DFT results

| Compound | Space group | Theory | Mass density [g/cm3] | Energy relative to the most stable decomposition products [meV/atom] | Crystal binding energy relative to isolated atoms [eV atom⁻¹] | Density of states at the Fermi energy [per eV per atom] |
|---|---|---|---|---|---|---|
| Ta2S | Pbcm | r²SCAN | 12.41 | 27 | 7.00 | 0.33 |